Computed values

At the r2SCAN, initial state alone level, Ba10V6O25 (P-6) (element: O) shows a mean initial-state estimate of the O 1s binding energy of 527.72 eV and a range of the initial-state estimates of O 1s over the sites of 2.77 eV. According to r2SCAN, initial state alone, Sr19V12O49 (P3) (element: O) has a mean initial-state estimate of the O 1s binding energy of 528.14 eV and a range of the initial-state estimates of O 1s over the sites of 3.51 eV.